Computed values

| Crystal | Space group | System | Method | Remark | Result | observed |
|---|---|---|---|---|---|---|
| V8O7F2 | R-3m, No. 166 | - | r2SCAN+rVV10 | - | energy of formation -2.39 eV/atom | - |
| AuAgBr4 | C2/c, No. 15 | - | r2SCAN+rVV10 | - | volume 26.9 Å³/atom | - |
| β-CrPO4 | Cmcm | - | DFT-PBE | - | density 3.83 g/cm³; energy above competing phases -30 meV/atom; cohesive energy 5.42 eV/atom | - |
| PtLuSi | P-62m, No. 189 | - | DFT-PBE | - | energy of formation -1.10 eV/atom | - |
| Ti2LiCl6 | C2/m, No. 12 | - | r2SCAN+U | the magnetic order is undecided | largest atomic moment 1.20 μB; magnetisation 0.17 T; lead of parallel spins over the best other order 0.0 meV per magnetic atom | - |
| MnV2O4 | I41/a | start: r²SCAN | DFT (r2SCAN) | - | band gap of the r2SCAN run from which G0W0 starts 0.60 eV | - |
| AlV2B2 | Cmmm, No. 65 | - | DFT-r2SCAN | - | net moment 0.44 μB/atom | - |
| Sn2Au7K4 | R-3m, No. 166 | - | DFT-r2SCAN | - | energy of formation -0.36 eV/atom | - |
| NiK3O2 | P4/mmm, No. 123 | - | DFT-r2SCAN | - | density 2.44 g/cm³; energy above competing phases 109 meV/atom; cohesive energy 3.21 eV/atom; states at Fermi level 0.55 per eV per atom | - |
| hexagonal La2O2S | P-3m1, No. 164 | - | r2SCAN+rVV10 | - | net moment 0.00 μB/atom | - |
| Ni4TeS7 | R3 | - | DFT-r2SCAN | - | volume 16.4 Å³/atom | - |
| ZnP2O6 | Cc | - | DFT-HSE06 | - | calculated band gap 7.02 eV | - |
| MgS | Pm-3n, No. 223 | - | DFT-r2SCAN | - | density 1.68 g/cm³; energy above competing phases 125 meV/atom; cohesive energy 3.88 eV/atom | MgS (Fm-3m): density 2.68 g/cm³ (pycnometry), cohesive energy 4 eV per atom (from formation heats) |
| MgK4H6 | R-3c, No. 167 | - | DD-RSH-CAM | - | calculated excess of the least direct gap over the band gap by DD-RSH-CAM 0.25 eV | - |
| In2NaRbTe4 | P4/mcc, No. 124 | - | DFT-r2SCAN | - | energy of formation -0.82 eV/atom | - |
| CrGeO4 | Pmn21 | - | r2SCAN+U | - | density 5.55 g/cm³; energy above competing phases 14 meV/atom; states at Fermi level 0.09 per eV per atom | - |
| TcF4 | Cmce | - | DFT-HSE06 | - | calculated band gap 3.26 eV | - |
| TiTlCsO4 | I-4, No. 82 | - | DFT-PBE | - | volume 23.1 Å³/atom | - |
| Cr2Cs3H3F6 | Cm, No. 8 | - | r2SCAN+rVV10 | - | net moment 0.00 μB/atom | - |
| In2Zr | I41/amd, No. 141 | spin-unpolarized | DFT-PBE | - | volume 22.6 Å³/atom | - |
| K3LiO2 | Ibam | - | DFT-HSE06 | - | calculated band gap 3.47 eV | - |
| AlLi2NaF6 | P42/n, No. 86 | - | DFT-r2SCAN | - | calculated band gap 8.95 eV | - |
| K2Hf2O5 | Pnna | - | evGW0 | - | calculated band gap 7.14 eV | - |
| NaBiB2O6 | R-3c, No. 167 | - | DFT-r2SCAN | - | energy of formation -1.94 eV/atom | - |
| Al5Ni2Ti | P4/mmm, No. 123 | - | DFT-r2SCAN | - | energy of formation -0.52 eV/atom | - |
| MgYRbF6 | F-43m, No. 216 | - | DFT-r2SCAN | - | density 3.56 g/cm³; energy above competing phases 74 meV/atom; cohesive energy 5.21 eV/atom | - |
| VTaHfB6 | P63/mmc, No. 194 | - | DFT-r2SCAN | - | net moment 0.00 μB/atom | - |
| double perovskite MoFeBa2O6 | Fm-3m, No. 225 | - | DFT-r2SCAN | - | energy of formation -2.58 eV/atom | - |
| MoMnNaN3 | Cc, No. 9 | - | DFT-r2SCAN | - | energy of formation -0.56 eV/atom | - |
| Nb3CeO9 | Ima2, No. 46 | - | DFT-r2SCAN | - | largest atomic moment 0.83 μB; magnetisation 0.00 T; size of the spin polarisation at Fermi level 0.0 %; lead of parallel spins over the best other order -6 meV per magnetic atom | - |
| MnCoTl2Cl6 | P4/mmm, No. 123 | - | r2SCAN+U+rVV10 | - | volume 23.9 Å³/atom | - |
| AuCsTe | R-3c, No. 167 | - | DFT-HSE06 | - | calculated least direct gap 2.51 eV | - |